bare GaAs(110) facet, reaction Ti(NMe2)4 → Ti(NMe2)3* + NMe2* (dissociative adsorption), slab model with a 1.35 nm² lateral cell | r2SCAN+rVV10 (remark: the saddle covers only a later part of the step; the saddle may be that of another motion) | R(Ti-As) in the transition-state geometry, new bond: 2.65 Å | R(N-Ga) in the transition-state geometry, new bond: 1.90 Å | transition-state interatomic distance of the Ti–N bond broken in the reaction: 3.21 Å | lower bound on the imaginary vibrational wavenumber of the transition state: 42 cm-1